Compound  Space group  Method  Remark  Top optical phonon [cm-1]
Mg2Zn3Ga4  Fmmm, #69  PBEsol  without LO-TO splitting  269
ordered Ba0.5Sr0.25Ca0.25  F-43m, #216  PBEsol  without LO-TO splitting  113
ScPdAg  I4mm, #107  PET-OMat-S (machine-learned potential)  without LO-TO splitting  214
LaSbO4  I41/a, #88  MACE-MPA-0 (machine-learned potential)  without LO-TO splitting  696
Ca2AgIn  Fm-3m, #225  r2SCAN  without LO-TO splitting  186
Cr3CN  Cmcm, #63  PBEsol  without LO-TO splitting  682
IrPTe  Pmn21, #31  PBEsol  without LO-TO splitting  415
V5Pd  C2/m  MEAM (force field)  doubtful: it relaxed to a cell whose proportions differ from the given one's by over 8%; without LO-TO splitting  261